Ruddlesden–Popper KLaTiO₄ | DFT-PBEsol | lowest optical phonon frequency at Γ (imaginary shown as negative): 60.90 cm^-1 | average ε∞: 4.553 | zero-frequency electronic refractive index (directional average): 2.134 | extraordinary minus ordinary refractive index: -0.134
NaZnP (P4/nmm), +3% uniaxial deformation along [001] | DFT-PBEsol | lowest optical phonon frequency at Γ (imaginary shown as negative): 109.8 cm^-1
trigonal Se, at 2 gigapascals | PBE+D3(BJ) | lowest optical phonon frequency at Γ (imaginary shown as negative): 137.7 cm^-1
Au2AlSn (P-6m2), -1.5% uniaxial strain along [0001] | revPBE | lowest optical phonon frequency at Γ (imaginary shown as negative): 45.04 cm^-1
GeSi11 (P3m1) | GFN1-xTB (tight binding) | lowest optical phonon frequency at Γ (imaginary shown as negative): 55.39 cm^-1
NaBiSn₂O₆ (C2/m) | MACE-MPA-0 (machine-learned potential) | lowest optical phonon frequency at Γ (imaginary shown as negative): -73.93 cm^-1
wurtzite HgTe (P63mc) | PET-MAD-S 1.6 (machine-learned potential) | lowest optical phonon frequency at Γ (imaginary shown as negative): 22.21 cm^-1
Cd3MgS3Se (R3m) | PET-OMAD-S (machine-learned potential) | lowest optical phonon frequency at Γ (imaginary shown as negative): 45.72 cm^-1
ordered Cd₀.₂₅Hg₀.₂₅Mg₀.₅Se (Pmm2), [010]–[100] shear strain: +4.5% | PET-OMAD-S (machine-learned potential) | lowest optical phonon frequency at Γ (imaginary shown as negative): 24.47 cm^-1
PdPtSi₂ (Pmc2₁) | PET-OMat-S (machine-learned potential) | lowest optical phonon frequency at Γ (imaginary shown as negative): 35.08 cm^-1
BaSr₂Hf₃O₉ (P-3m1) | MACE-MPA-0+D3(BJ) (machine-learned potential) | lowest optical phonon frequency at Γ (imaginary shown as negative): -122.2 cm^-1
ordered Cd₀.₅Zn₀.₅O (P3m1), at 10 gigapascals | PET-OMat-S+D3(BJ) (machine-learned potential) | lowest optical phonon frequency at Γ (imaginary shown as negative): 44.85 cm^-1
rhombohedral GeTe, +1.5% uniaxial deformation along [11-20] | DFT-PBE | lowest optical phonon frequency at Γ (imaginary shown as negative): 75.29 cm^-1
SnO (Pmn2₁), [001]–[100] shear strain: +1.5% | PBE+D3(BJ) | lowest optical phonon frequency at Γ (imaginary shown as negative): 95.69 cm^-1 | average ε∞: 7.475 | zero-frequency electronic refractive index (directional average): 2.734 [measured: unstrained SnO (P4/nmm): refractive index = 2.78 (at 589 nm)]
HfTe₂ (P-3m1), -1.2% uniaxial deformation along [0001] | PBE+D3(BJ) | lowest optical phonon frequency at Γ (imaginary shown as negative): 103.9 cm^-1
B2 AuZn (Pm-3m), +1.5% shear strain between [001] and [110] | MACE-MPA-0 (machine-learned potential) | lowest optical phonon frequency at Γ (imaginary shown as negative): 118.8 cm^-1
InBN₂ (P-4m2), +1% uniaxial deformation along [110] | DFT-PBE | lowest optical phonon frequency at Γ (imaginary shown as negative): 238.2 cm^-1
cubic ZrAl₃ | MACE-MPA-0 (machine-learned potential) | lowest optical phonon frequency at Γ (imaginary shown as negative): 195.6 cm^-1
wurtzite InAs (P6₃mc), +3% biaxial strain in (0001), no Poisson relaxation | DFT (LDA) | lowest optical phonon frequency at Γ (imaginary shown as negative): 41.78 cm^-1
ordered ZrSi₀.₅Ge₁.₅N₄ (Cm) | PET-OMAD-S (machine-learned potential) | lowest optical phonon frequency at Γ (imaginary shown as negative): 88.59 cm^-1
anti-CdCl2-type Cs2O (R-3m) | DFT-r2SCAN | lowest optical phonon frequency at Γ (imaginary shown as negative): 50.70 cm^-1 | average ε∞: 4.043 | zero-frequency electronic refractive index (directional average): 2.011
alpha-Ga, +2% uniaxial deformation along [010] | DFT (LDA) | lowest optical phonon frequency at Γ (imaginary shown as negative): 59.49 cm^-1
Al₃P₂As (P3m1) | DFT-r2SCAN | lowest optical phonon frequency at Γ (imaginary shown as negative): 83.93 cm^-1 | average ε∞: 7.602
fluorite-type SrF₂ | DFT (LDA) | lowest optical phonon frequency at Γ (imaginary shown as negative): 238.6 cm^-1